Simulation summary

When the reaction Ru(CH3)Cp(CO)2* → RuCp(CO)2* + CH3* on Ru(0001) precovered with 10.1 O per nm² (1.59 nm² cell) is calculated with r²SCAN+rVV10//rev-vdW-DF2 (remark: the same calculation in rev-vdW-DF2 missed its lab check on clean surfaces' barriers), the activation barrier from the adsorbed reactant is 1.50 eV. When the reaction Al(CH3CH(CH2)CH3)2(CH2CHCH2)* → Al(CH3CH(CH2)CH3)(CH2CHCH2)* + CH3CH(CH2)CH3* on Al-terminated NiAl(100) is calculated with r²SCAN+rVV10//rev-vdW-DF2 (remark: the same calculation in rev-vdW-DF2 missed its lab check), the activation barrier from the adsorbed reactant is 0.53 eV and the energy of the transition state relative to the gas-phase reactant is -2.72 eV. We ran r²SCAN+rVV10//rev-vdW-DF2 on the reaction (CH3)2NNH2* → CH3N(CH2)NH2* + H* on Rh(111) precovered with 9.9 CO per nm² (1.01 nm² cell) (remark: the same calculation in rev-vdW-DF2 missed its lab check on clean surfaces' barriers; the layer rearranges into a higher form than its reference, and a lower one may exist; the slab's lower magnetic state isn't used) and found that its activation barrier from the adsorbed reactant is 0.85 eV and its energy of the transition state less that on the clean surface, both relative to the gas is 0.02 eV. When the reaction Ir(EtCp)(chd)* → Ir(chd)* + (EtCp)* on Ir(111) precovered with 5.0 O per nm² (1.61 nm² cell, chd: 1,3-cyclohexadiene) is calculated with RPBE//rev-vdW-DF2 (remark: an adsorbed state may be short-lived; DFT didn't follow the whole path; the reactant is unbound in this method, so this means little), the activation barrier from the adsorbed reactant is 1.87 eV. We ran r²SCAN+rVV10//rev-vdW-DF2 on the reaction (CH3)2NNH2* → N(CH3)2* + NH2* on Mo(110) precovered with 1.7 PhEt per nm² (1.75 nm² cell, PhEt: ethylbenzene) (remark: the same calculation in rev-vdW-DF2 missed its lab check on clean surfaces' barriers; the search may have missed a lower arrangement of the layer) and found that its activation barrier from the adsorbed reactant is 0.51 eV. We ran optB88-vdW//rev-vdW-DF2 on the dissociation of adsorbed Ni(CH₂CHCH₂)(CH₂CHCH) into adsorbed Ni(CH₂CHCH₂) and CH₂CHCH on Ni/Si-terminated NiSi(010) (lattice parameters b < a < c) (remark: the same calculation in rev-vdW-DF2 missed its lab check) and found that its activation barrier from the adsorbed reactant is 0.65 eV. We ran r²SCAN+rVV10//rev-vdW-DF2 on CH₃NC(CH₂)N* → CH₃NC(CH)N* + H* on θ-CuAl₂(101) (Al/Cu-terminated) (remark: the same calculation in rev-vdW-DF2 missed its lab check) and found that its activation barrier from the adsorbed reactant is 0.98 eV. We ran RPBE//rev-vdW-DF2 on dissociation of adsorbed Al(C₂H₅)(CH₃) into adsorbed Al(C₂H₅) and CH₃ on the Al-terminated (110) surface of D0₂₃ ZrAl₃ (remark: the top lies below the separated reactants or products) and found that its activation barrier from the adsorbed reactant is -0.02 eV. We ran r²SCAN+rVV10//rev-vdW-DF2 on adsorbed SiI₂N(CH₃)₂ splitting into adsorbed N(CH₃)₂ and SiI₂ on tetragonal MoSi₂(110) with Mo/Si termination (remark: the same calculation in rev-vdW-DF2 missed its lab check; an adsorbate has partly split; the barrier may be far too high, as the path may not begin at the reactant's lowest pose) and found that its activation barrier from the adsorbed reactant is 1.48 eV. We ran RPBE//rev-vdW-DF2 on SiH₃SiHSiH₂(ads) → SiH₂SiH(ads) + SiH₃(ads) on mixed-terminated (Co/Si) CoSi₂(110) (remark: the saddle is mainly another motion than the bond's breaking) and found that its activation barrier from the adsorbed reactant is 0.11 eV. When the reaction Si2Cl6* → SiCl2SiCl3* + Cl* on Ni-terminated δ-Ni2Si(100) (axes b < a < c) precovered with 1.9 CH2CHCH2 per nm² (1.05 nm² cell) is calculated with rev-vdW-DF2 (remark: this method missed its lab check on clean surfaces' barriers; the saddle is mainly another motion than the bond's breaking), the activation barrier from the adsorbed reactant is 0.25 eV. We ran optB88-vdW//rev-vdW-DF2 on CCO* → C2* + O* on η2-CuAl(001) (Al/Cu-terminated, axis convention b < c < a) (remark: the same calculation in rev-vdW-DF2 missed its lab check; the surface itself rearranges) and found that its activation barrier from the adsorbed reactant is 0.73 eV. When CHCHCHCHCCH(ads) → CHCHCH(ads) + CHCCH(ads) on mixed-terminated (Hf/N) HfN(100) is calculated with optB88-vdW//rev-vdW-DF2 (remark: the same calculation in rev-vdW-DF2 missed its lab check), the activation barrier from the adsorbed reactant is 1.27 eV.